DFT results

With r2SCAN+rVV10, we obtain for Ba1 Bi2 Cu2 (P4/nmm) a field gradient Vzz (Ba) of 2.06 ×10²¹ V/m², a field gradient's asymmetry (Ba) of 0.00, a quadrupole coupling size (Ba) of 11.8 MHz and a highest NQR line (Ba) of 5.88 MHz.

With DFT-r2SCAN, we obtain for Co1 In1 La2 (P4/mmm) a wavelength (dip in reflectance) of 700 nm and a reflectance (dip in reflectance) of 55 %.

With DFT-r2SCAN, we obtain for YPd3Si (P4mm) a field gradient Vzz (Y) of 2.03 ×10²¹ V/m², a field gradient's asymmetry (Y) of 0.00, a field gradient Vzz (Si) of -2.19 ×10²¹ V/m² and a field gradient's asymmetry (Si) of 0.00.

With r2SCAN+U, we obtain for Ca3YMn4O12 (Pm) an elastic constant (C44) of 121 GPa, an elastic constant (C55) of 76.5 GPa, an elastic constant (C66) of 106 GPa, an elastic constant (C15) of 5.1 GPa, an elastic constant (C25) of -1.8 GPa and an elastic constant (C35) of 3.6 GPa.

With DFT-r2SCAN, we obtain for Cl15 Ni1 Zr6 (Im-3m) an elastic constant (C11) of 73.7 GPa, an elastic constant (C12) of 12.4 GPa and an elastic constant (C44) of 16.0 GPa.

Calculations on Co1 Ga2 Ir2 Ni1 Ti2 (P-4m2) with DFT-r2SCAN yield a mean Bader basin volume (Ti) of 8.9 Å³, a mean Bader basin volume (Co) of 12.5 Å³, a mean Bader basin volume (Ni) of 12.7 Å³, a mean Bader basin volume (Ir) of 20.9 Å³ and a mean Bader basin volume (Ga) of 11.8 Å³.

With DFT-r2SCAN, we obtain for Na4 Np1 S8 Y3 (R-3m) a sizes of spin moments (with spin-orbit coupling, Np) of 3.45 μB and a net spin moment (with spin-orbit coupling) of 3.87 μB per formula unit.

Calculations on Ge1 Mg2 Pt1 (P63/mmc) with DFT-r2SCAN yield a nearest neighbours (Pt–Ge) of 2.53 Å and a nearest neighbours (Mg–Pt) of 2.82 Å.

With r2SCAN+U, we obtain for Na2NiSi4O10 (P-1) a Curie Weiss temperature of 4.9 K.

Calculations on Al1 B8 Nb1 Sc2 (P6/mmm) with DFT-r2SCAN yield an interband ε2 (3 eV) of 11 and an interband ε2 (5 eV) of 9.2.

Calculations on Al2 Ir1 Pd1 Sr1 (P4/nmm) with DFT-r2SCAN yield a resistivity times mean free path along worst axis of 23.3 ×10⁻¹⁶ Ω m².

With DFT-r2SCAN, we obtain for Ba1 Mg5 Si3 (Cmcm) a nearest neighbours (Mg–Si) of 2.66 Å and a nearest neighbours (Ba–Si) of 3.48 Å.

With r2SCAN+rVV10 shifted to the HSE06 gap, we obtain for C14H32CaN10O16 (P-1) a refractive index at long wavelengths of 1.67, an electronic permittivity of 2.80, a refractive index at 589 nm of 1.72, a birefringence at long wavelengths of 0.346, a birefringence at 589 nm of 0.415 and a Abbe number of 20.

With r2SCAN+rVV10, we obtain for P4 Sr3 (Fdd2) an elastic constant (C11) of 86.5 GPa, an elastic constant (C12) of 29.3 GPa, an elastic constant (C13) of 24.1 GPa, an elastic constant (C22) of 82.4 GPa, an elastic constant (C23) of 31.3 GPa and an elastic constant (C33) of 94.3 GPa.

With DFT-r2SCAN, we obtain for Fe1 Pd6 Sb1 (P4/mmm) a log moment slope with log volume of 0.18 and a hydrostatic bulk modulus of 173 GPa.

Calculations on Ca2AgZn4Al3 (P-4m2) with DFT-r2SCAN yield a states at the Fermi level per eV per atom of its element (Ca 3d) of 0.52, a states at the Fermi level per eV per atom of its element (Ag 4d) of 0.070, a states at the Fermi level per eV per atom of its element (Zn 3d) of 0.013 and a states at the Fermi level per eV per atom of its element (Al 3p) of 0.64.

With DFT-r2SCAN, we obtain for Pd3 Rb2 S6 Zr1 (Fmmm) a hole mass (along a) of 1.3 m_e and a hole mass (along c) of 1.8 m_e.

With r2SCAN+rVV10, we obtain for C9H11AlO2S (P-1) an electron density of states mass of 4.0 m_e, an effective density of conduction states at 300 K of 2e+20 per cm³, a distance to the next conduction band of 0.13 eV, a hole mass of 8.9 m_e, a hole density of states mass of 6.6 m_e and an effective density of valence states at 300 K of 4.2e+20 per cm³.

Calculations on Ga1 Mo2 (I4/mmm) with DFT-r2SCAN yield a resistivity times mean free path along worst axis of 9.83 ×10⁻¹⁶ Ω m².

With DFT-r2SCAN, we obtain for Gd1 Rh1 Si3 (I4mm) a formation energy of -0.80 eV/atom.

With DFT-HSE06, we obtain for CsPdNpSe3 (Cmcm) a computed band gap of 0.00 eV.

Calculations on C12H12N2O4 (P-1) with r2SCAN+rVV10 yield a distance to the next valence band of 0.17 eV.

Calculations on Bi2 In2 Y5 (Cmce) with r2SCAN+rVV10 yield a computed band gap with spin-orbit coupling of 0.00 eV.

Calculations on Cs1 Li1 Se3 Th1 (Cmcm) with r2SCAN+rVV10 shifted to the HSE06 gap yield a refractive index at 589 nm (along a) of 2.50, a refractive index at 589 nm (along b) of 2.28 and a refractive index at 589 nm (along c) of 2.44.